VTaGe4 [Pmc21, no. 26], -1% uniaxial strain along [001] by rSCAN → mean density of states in a window of roughly ±0.4 eV centred on EF 0.542 states/eV per atom
Ni2CuSn [R3m, no. 160], -1% biaxial strain in the (0001) plane by GGA-PBE → mean density of states in a window of roughly ±0.2 eV centred on EF 0.468 states/eV per atom
Mg4CI4 [I4/mmm, no. 139] by GGA-PBEsol → mean atomic volume 24 Å³/atom
TaNb4C5 [Amm2, no. 38] by rSCAN → mean density of states in a window of roughly ±0.2 eV centred on EF 0.802 states/eV per atom
Zn3Pb5O8 [Imm2, no. 44] by vdW-DF-C09 (remark: doubtful: it relaxed to a cell whose proportions differ from the given one's by over 8%) → effective mass of electrons 0.44 m0
Pb6HgZnTe8 [P2/m, no. 10] by GFN1-xTB (tight binding) → polycrystalline shear modulus in the Voigt-Reuss-Hill approximation 32.34 GPa, Hill Young's modulus EH 85.75 GPa
SiVN2F2 [Pm, no. 6] by PET-OMat-S (machine-learned potential) → bulk modulus B 40 GPa
ScGaAl2N4 [Pm, no. 6] by r²SCAN → average distance from the Sc site to its 4 nearest neighbors 2.058 Å